Calculations on a molybdenum substitutional on palladium (Mo_Pd) in tetragonal TaPd intermetallic (P4/nmm, No. 129) (1 out of 16) with PBEsol yield a substitutional energy of 1.5 eV.
With PET-OMat-S (machine-learned potential), we obtain for a gallium substitutional on indium (Ga_In) (next to 4 P) in tetragonal In4AlP3Sb2 (I-4m2, No. 119) (1 out of 12) a substitutional energy of -0.1 eV.
Calculations on a silver substitutional on copper (Ag_Cu) in cubic LaNi4Cu intermetallic (F-43m, No. 216) (1 out of 4) with MACE-MPA-0 (machine-learned potential) yield a substitutional energy of 0.0 eV.
Calculations on Ge substituting for Si (next to 4 Pt, 3 Si and 3 Ti) in TiPtSi2 (Pmn21) (1 in 16) with r2SCAN+D3(BJ)-ATM (remark: doubtful: it includes the strain energy of another functional's geometry) yield a substitutional energy of 0.6 eV.
Calculations on a silicon substitutional on gallium (Si_Ga) (5-fold site) in orthorhombic La2Cu4Ga3Sn intermetallic (C222, No. 21) (1 out of 9) with N12 (remark: doubtful: it includes the strain energy of another functional's geometry) yield a substitutional energy of -0.7 eV.
With PBEsol, we obtain for a tungsten substitutional on tantalum (W_Ta) in tetragonal TaRhNiZn intermetallic (I-4m2, No. 119) (1 out of 8) a substitutional energy of 1.3 eV.
Calculations on a bismuth substitutional on magnesium (Bi_Mg) in NiAs-type magnesium telluride (1 out of 24) with r2SCAN (remark: doubtful) yield a substitutional energy of 3.1 eV.
With PET-OMAD-S (machine-learned potential), we obtain for a niobium substitutional on hafnium (Nb_Hf) in tetragonal dihafnium silicide (Hf2Si) (I4/mcm, No. 140) (1 out of 16) a substitutional energy of 0.2 eV.
With MACE-MPA-0 (machine-learned potential), we obtain for a cadmium substitutional on copper (Cd_Cu) in hexagonal Hf3Cu2Zn3 intermetallic (P-62m, No. 189) (1 out of 6) (remark: doubtful: it relaxed to a cell whose proportions differ from the given one's by over 8%) a substitutional energy of 1.1 eV.
Calculations on Si substituting for Sn in hexagonal Mn3Sn (P63/mmc) (1 in 6) with PBEsol yield a substitutional energy of -1.0 eV.
With PBEsol, we obtain for a silicon substitutional on gallium (Si_Ga) (5-fold site) in orthorhombic Sr2MgGa3Al4 intermetallic (C222, No. 21) (1 out of 9) a substitutional energy of 0.3 eV.
Calculations on a cobalt substitutional on silicon (Co_Si) in CrB-type zirconium monosilicide (1 out of 12) with MACE-MPA-0 (machine-learned potential) yield a substitutional energy of 0.9 eV.
With r2SCAN+rVV10, we obtain for Co substituting for Ir in MoIr3 (P63/mmc) (1 in 18) (remark: doubtful: it includes the strain energy of another functional's geometry) a substitutional energy of 0.7 eV.
With HSE06, we obtain for a tantalum substitutional on vanadium (Ta_V) in alpha-vanadium(V) oxide (Pmmn, No. 59) (1 out of 8) (remark: doubtful: it relaxed to a cell whose proportions differ from the given one's by over 8%) a substitutional energy of -1.3 eV.
With PET-OMat-S (machine-learned potential), we obtain for Si substituting for Al (site 1 of 3) in FeAl6 (Cmcm) (1 in 24) a substitutional energy of 0.3 eV.
With HSE06, we obtain for a rhodium substitutional on titanium (Rh_Ti) in hexagonal titanium diboride (1 out of 8) (remark: doubtful: it includes the strain energy of another functional's geometry) a substitutional energy of 4.2 eV.